Computed values

Pca2_1 Hf₀.₅Zr₀.₅O₂ (001) slab in vacuum (6 cation layers), polar axis c, Hf and Zr in alternate planes, with 2 × (O added as a peroxide) on each face per 26 Å² cell, faces named by its polarization as cut by r²SCAN+rVV10 (remark: not checked against measurements; the film left that phase as it relaxed, and what it became depends on the search) -> mean bond length of peroxide O bound to 1 cation (at the polarization's positive face) 2.02 Å, mean Bader charge of peroxide O bound to 1 cation (at the polarization's positive face) -0.51 e